Compound & Symmetry & System & Method & Remark & Computed E$_g$ [eV] & measured \\
\hline
ordered GaSe$_{0.5}$S$_{0.5}$ & R3m, no. 160 & two-dimensional (2D) nanosheet, 4 ML & HSE06@PBE & - & 1.86 & - \\
ordered Cd$_{0.5}$Zn$_{0.5}$O & P3m1, no. 156 & (11$\bar{2}$0) surface, film thickness 6.9 Å & PBEsol & - & 0.90 & - \\
chalcopyrite silver gallium sulfide & I$\bar{4}$2d, no. 122 & (110) surface, film thickness 6.0 Å & PBE+D3(BJ) & - & 2.08 & bulk AgGaS2 (I-42d): band gap = 2.64 eV (300 K, direct, absorption) \\
diamond cubic silicon & - & (001) surface, 6.8 Å thick hydrogen-passivated film & HSE06 & - & 2.44 & bulk Si (cubic, Fd-3m): band gap = 1.11 eV \\
Al$_2$CaSi$_2$ & P$\bar{3}$m1, no. 164 & (11$\bar{2}$0) surface, film thickness 6.2 Å & PBEsol & - & 0.00 & bulk Al2CaSi2 (Al2CaSi2 type, P-3m1): band gap = 0 eV (a metal, no gap) \\
Hf2VRh & P4/mmm & (110) surface, 4.5 Å film & PBEsol & - & 0.00 & - \\
GeSe$_2$ (germanium diselenide) & I$\bar{4}$2d, no. 122 & - & HSE06 & - & 2.49 & GeSe2 (amorphous): optical gap = 2.1 eV (298 K) \\
As$_4$I$_3$P$_3$ & Cm, no. 8 & two-dimensional (2D) nanosheet, 4 ML & LDA & - & 0.00 & - \\
NbWSe4 & Cm & sheet, 1 layer & rev-vdW-DF2 & - & 0.00 & - \\
ordered Hf$_{0.75}$Zr$_{0.25}$Se$_2$ & C2/m, no. 12 & two-dimensional (2D) nanosheet, 2 ML & PBE+D3(BJ) & - & 0.35 & - \\
NaLiTaNbO6 & R3 & - & HSE06@PBE & - & 5.11 & - \\
Ge$_3$Si$_2$Sn & Imm2, no. 44 & (010) surface, 6.1 Å thick hydrogen-passivated film & GLLB-SC & - & 1.69 & - \\
As$_4$Ga$_7$Sb$_3$ & R3, no. 146 & - & PBEsol & - & 0.00 & - \\
ilmenite-type zinc metatitanate & R$\bar{3}$, no. 148 & - & PBEsol & - & 3.07 & band gap = 3.1 eV \\
H$_3$MnSn & Cmcm, no. 63 & two-dimensional (2D) nanosheet, 2 ML & PBE+D3(BJ) & doubtful & 0.00 & - \\
Al$_3$GaIn$_2$N$_6$ & P31m, no. 157 & - & GW (G0W0@PBE) & - & 2.31 & - \\